compound	system	method	force pulling the Ni back (at 109.9 fs) [eV/Å]	force pulling the Ni back (at 141.7 fs) [eV/Å]	force pulling the Ni back (at 185.42 fs) [eV/Å]
bare NiSi(010), in the setting Pnma, whose b is the shortest axis	recoil ejection of Ni from the surface, kick along the outward normal to the Ni atom, which has 3 Ni-Ni and 4 Ni-Si bonds to the surface and lies 0.03 Å below the highest atom, 1.13 nm² cell at 0 K, one trajectory after a recoil of 7.637 eV	r2SCAN molecular dynamics	1.00	0.71	0.52